With GW (G0W0 from r2SCAN), we obtain for RbNa$_2$SbSeS$_3$ [Cm] a computed band gap E$_g$ of 4.04 eV.
With SevenNet-0 (machine-learned potential), we obtain for AgCu$_2$GaO$_4$ [I$\bar{4}$2m] a volume of 12.1 Å^3/atom.